Computed values

amorphous Si3N4 with 4.3 NH2 and 4.3 NH per nm², carrying the product of N-H* + WF6 → N-WF5* + HF, reaction WF5* + H2 → WHF4* + HF, 1.16 nm² cell by r2SCAN+rVV10 (remark: one patch of a glass that a learned potential made; the precursor's own reaction is doubtful; the slab has a lower form) → Bader net atomic charge of the reacting N at the saddle point -1.45 e, Bader net atomic charge of the reacting W at the saddle point 3.25 e, Bader net atomic charge of the reacting F at the saddle point -0.65 e